Simulation summary

the third transition state of the Sc-N bond rupture mechanism in the wet etching of ScN by aqueous HF2⁻ (cluster model Sc(OH)2(H2O)-NHSc(OH)2(H2O)) (3 further explicit waters, etchant at 1 mol/L, a path on which the metal first binds the new group; at this point: Sc-N breaks and H transfer) was studied in B3LYP-D4/C-PCM, where its scandium–nitrogen separation along the bond to the leaving group equals 2.940 Å and its absolute value of the imaginary frequency equals 146 1/cm. Within ωB97X-D3(BJ), the product complex of the gas-phase protolysis Sc(N(CH3)2)3 + HCl → Sc(N(CH3)2)2Cl + HN(CH3)2 (spin-zero state) is found to have a r(Sc–N) of the scissile bond of 2.28 Å, a Mayer bond order of the Sc–N bond broken in the reaction of 0.37, a r(H–Cl) of the scissile bond of 3.41 Å, a Mayer bond order of the H–Cl bond broken in the reaction of 0.00, a Sc–Cl distance (bond formed in the reaction) of 2.38 Å and a Mayer bond order of the Sc–Cl bond formed in the reaction of 0.94. Within PBE0-D3(BJ), gaseous Sc(guan)3 (guan: N,N'-diisopropyl-2-dimethylamidoguanidinato) is found to have a R(Sc-N), central atom-ligand of 2.214 Å, an intrinsic atomic orbital (IAO) charge of the central Sc atom of 1.36 e and a Bader charge of the central Sc atom of 2.10 e. gaseous Sc(NEtMe)3 was studied in PBE0-D3(BJ), where its R(Sc-N), central atom-ligand equals 2.017 Å, its intrinsic atomic orbital (IAO) charge of the central Sc atom equals 1.29 e and its Bader charge of the central Sc atom equals 1.97 e. Within B3LYP-D4/C-PCM, the third transition state in the aqueous cleavage of the Sc-N bond of Sc(OH)2(H2O)-NHSc(OH)2(H2O) (a cluster model of ScN) by H2O2 (keeping its O-O bond) (3 further explicit waters, etchant at 1 mol/L, a path on which the metal first binds the new group; at this point: Sc-N breaks and H transfer) is found to have a scandium–nitrogen separation along the bond to the leaving group of 2.901 Å and an absolute value of the imaginary frequency of 144 1/cm. the first intermediate in the aqueous cleavage of the Sc-N bond of Sc(OH)2(H2O)-NHSc(OH)2(H2O) (a cluster model of ScN) by HF2⁻ (3 further explicit waters, etchant at 1 mol/L, a path on which the metal first binds the new group; at this point: with the bond whole and a new group other than water on the metal) was studied in B3LYP-D4/C-PCM, where its scandium–nitrogen separation along the bond to the leaving group equals 2.284 Å, its new Sc–F bond length equals 1.979 Å and its angle between the newly formed bond and the leaving-group bond equals 176 deg. Within ωB97X-D3(BJ), the protolysis reaction ScCl3(g) + (CH3)2NNH2(g) → Sc(CH3N(CH3)NH)Cl2(g) + HCl(g) is found to have a r_Sc–N (new bond in product 1) of 1.95 Å, a Mayer bond order of the new Sc-N bond in the first product of 1.25, a Hirshfeld partial charge on the Sc atom of the first product of 0.60 e, a d(H–Cl) of the new bond in the second product of 1.28 Å and a Mayer bond order (MBO) of the newly formed H–Cl bond in the second product of 0.99. Within B3LYP-D4/C-PCM, the second transition state for Sc–N bond cleavage by aqueous F⁻ in the ScN cluster model Sc(OH)2(H2O)-NHSc(OH)2(H2O) (3 further explicit waters, etchant at 1 mol/L, a path on which the metal first binds the new group; at this point: Sc-N breaks and H transfer) is found to have a scandium–nitrogen separation along the bond to the leaving group of 2.865 Å and an absolute value of the imaginary frequency of 148 1/cm. Within PBE0-D3(BJ), gaseous Sc(hmds)3 (hmds: bis(trimethylsilyl)amido) is found to have a R(Sc-N), central atom-ligand of 2.034 Å, an intrinsic atomic orbital (IAO) charge of the central Sc atom of 1.35 e and a Bader charge of the central Sc atom of 2.02 e.